DD-PBE0 run on monoclinic WO₃ in P2₁/c, no. 14, iridium incorporated on the tungsten sublattice (IrW) (site 2 of 2), 1-in-8 replacement (remark: doubtful: the moment doesn't fit the electron count, so bands are partly filled on this k-mesh) finished: theoretical largest Eg near the Fermi energy = 0.394 eV, theoretical electronic gap between occupied and empty levels = 0.000 eV, total spin moment per cell = 2 μ_B, largest local spin magnetic moment μ_spin = 0.802 μ_B [experimental value: undoped WO3 (P21/c): band gap 2.7 eV]
r2SCAN+SOC run on Hf₂In₅ in P4/mbm, no. 127 finished: atomic volume = 23.2 Å^3/atom
DFT (PBEsol) run on V₂AlN in P6₃/mmc, no. 194, neutral aluminum-on-vanadium antisite (Al_V), supercell size: 32 atoms finished: electronic density of states near the Fermi level (within about 0.4 eV) = 0.664 states/eV per atom
r2SCAN meta-GGA run on Ir₂Rh in P-3m1, no. 164, (10-11)-oriented surface, d_slab = 11.0 Å finished: WF = 5.27 eV
BLYP run on Mg2Ge3O8 in P63mc, neutral Li interstitial, 26-atom cell, from the pure elements (remark: doubtful: it includes the strain energy of another functional's geometry) finished: defect formation enthalpy ΔHf = -0.40 eV
HSE12 run on Nb₄W₃ in P1, no. 1 finished: electronic density of states near the Fermi level (within about 0.4 eV) = 0.645 states/eV per atom
PET-OMat-S (machine-learned potential) run on A15 Ta₃Au, zirconium incorporated on the tantalum sublattice (ZrTa), 1-in-24 replacement finished: ΔE_sub = -0.23 eV
PET-MAD-S 1.6 (machine-learned potential) run on Mg₃La₄Co₂ in P2/m, no. 10, neutral lanthanum vacancy (VLa) (15-fold site), 36-atom supercell, elemental reference states finished: defect formation enthalpy ΔHf = 2.40 eV
MACE-MPA-0 (machine-learned potential) run on MgSc₂Pd₃ in P-3m1, no. 164 finished: Hill-averaged shear modulus GH = 30.66 GPa, isotropic Young's modulus in the Voigt–Reuss–Hill (VRH) scheme = 82.86 GPa, elastic constant C11 = 144.7 GPa, elastic constant C12 = 72.69 GPa, elastic constant C13 = 61.67 GPa, elastic constant C33 = 154.1 GPa
r2SCAN+rVV10 run on Ta₃W₂Fe in P4/mmm, no. 123, neutral iron vacancy (VFe), 24-atom supercell, elemental reference states finished: defect formation enthalpy ΔHf = 2.42 eV
HSE06 hybrid DFT run on FeF3 in I41/amd, Mg substituting for Fe, 1 in 8 finished: theoretical largest Eg near the Fermi energy = 2.179 eV, theoretical electronic gap between occupied and empty levels = 0.041 eV, total spin moment per cell = 5.985 μ_B, largest local spin magnetic moment μ_spin = 4.354 μ_B
HSE06 hybrid DFT run on SrVSi₂O₇ in P2₁/m, no. 11, aluminum incorporated on the vanadium sublattice (Al_V), 1-in-4 replacement finished: theoretical electronic gap between occupied and empty levels = 0.450 eV, total spin moment per cell = 2 μ_B, largest local spin magnetic moment μ_spin = 0.773 μ_B
r2SCAN meta-GGA run on CsRbH₂Br₃Cl in C2, no. 5 (remark: doubtful) finished: hole effective mass (harmonic mean over directions) = 1.254 m_e
r2SCAN+D3(BJ)-ATM run on ordered In₀.₇₅Ga₀.₂₅As in Pmm2, no. 25, neutral gallium self-interstitial (Gaᵢ), 32-atom supercell, elemental reference states finished: defect formation enthalpy ΔHf = 2.67 eV
optB88-vdW run on Zr₂BiAs in P6₃/mmc, no. 194, antimony incorporated on the bismuth sublattice (SbBi), 1-in-8 replacement finished: electronic density of states near the Fermi level (within about 0.4 eV) = 0.363 states/eV per atom
r2SCAN meta-GGA run on Sr₆ZnIn in C2/m, no. 12, neutral strontium vacancy (VSr) (12-fold site), supercell size: 32 atoms (remark: doubtful: the average over energy may be far from the value at the Fermi level itself, and can even change the other way) finished: electronic density of states near the Fermi level (within about 0.4 eV) = 0.901 states/eV per atom
DFT (PBEsol) run on Sr2TiTaO6 in Fm-3m, Sc substituting for Sr, 1 in 8 (remark: doubtful: the cell's symmetry or starting geometry may have kept it from a lower structure) finished: electronic density of states near the Fermi level (within about 0.4 eV) = 0.359 states/eV per atom
r2SCAN+rVV10 run on Fe₅Al₃B₂ in P4/mbm, no. 127, neutral aluminum vacancy (VAl) (15-fold site), supercell size: 40 atoms (remark: doubtful) finished: total spin moment per cell = 31.77 μ_B
HISS run on ordered Hf₀.₂₅Ti₀.₇₅MoC₂ in P-1, no. 2, silicon incorporated on the carbon sublattice (SiC) (site 2 of 3), 1-in-24 replacement finished: electronic density of states near the Fermi level (within about 0.4 eV) = 0.157 states/eV per atom
r2SCAN0 run on Fe-langasite Sr₃Fe₃Si₂NbO₁₄, germanium incorporated on the silicon sublattice (GeSi), 1-in-6 replacement (remark: not the ground state) finished: theoretical largest Eg near the Fermi energy = 5.103 eV, theoretical electronic gap between occupied and empty levels = 5.103 eV, total spin moment per cell = 45 μ_B, largest local spin magnetic moment μ_spin = 4.242 μ_B
r2SCANh run on Mg₃Pb₄S₃Se₄ in Cm, no. 8, antimony incorporated on the selenium sublattice (SbSe) (site 4 of 4), 1-in-12 replacement (remark: doubtful) finished: total spin moment per cell = 0.500 μ_B, largest local spin magnetic moment μ_spin = 0.140 μ_B
PBEsol+D3 run on MgCdZnSe₃ in Imm2, no. 44, (010)-oriented surface, d_slab = 6.2 Å finished: conduction band minimum below the vacuum level = 3.86 eV
DFT (PBEsol) run on FeRh5Ga4 in P4/mmm finished: frequency of the lowest Γ-point optical mode (negative values denote imaginary frequencies) = 59.89 1/cm
DFT-LDA run on CuSn₄ in P4/nbm, no. 125, (100)-oriented surface, d_slab = 6.3 Å (remark: doubtful) finished: electronic density of states near the Fermi level (within about 0.2 eV) = 0.371 states/eV per atom